* hafnium mononitride (HfN) (Fm-3m, no. 225), interstitial I, I takes a site of N and pushes that atom out, under 1 bar of I2, if no compound forms: RPBE on rescaled r2SCAN geometries (remark: not checked against measurements; the lowest interstitial has a host atom off its site, which may take a high barrier to reach; the small cell strains the interstitial, raising its energy) log₁₀ ceq (dissolved I atoms per host atom, T = 100 °C) -188.8, log₁₀ ceq (dissolved I atoms per host atom, T = 400 °C) -106.6, log₁₀ ceq (dissolved I atoms per host atom, T = 800 °C) -68.5
* titanium monocarbide (TiC) (Fm-3m, no. 225), interstitial I, I takes a site of C and pushes that atom out, under 1 bar of I2, if no compound forms: RPBE on rescaled r2SCAN geometries (remark: not checked against measurements; the small cell strains the interstitial, raising its energy) log₁₀ ceq (dissolved I atoms per host atom, T = 100 °C) -132.0, log₁₀ ceq (dissolved I atoms per host atom, T = 400 °C) -75.2, log₁₀ ceq (dissolved I atoms per host atom, T = 800 °C) -48.7
* Al1 Os1 (Pm-3m, no. 221), interstitial I, I takes a site of Al and pushes that atom out, under 1 bar each of HI and H2, if no compound forms: r2SCAN (remark: not checked against measurements; the lowest interstitial has a host atom off its site, which may take a high barrier to reach; the small cell strains the interstitial, raising its energy) log₁₀ ceq (dissolved I atoms per host atom, T = 100 °C) -147.3, log₁₀ ceq (dissolved I atoms per host atom, T = 400 °C) -83.9, log₁₀ ceq (dissolved I atoms per host atom, T = 800 °C) -54.4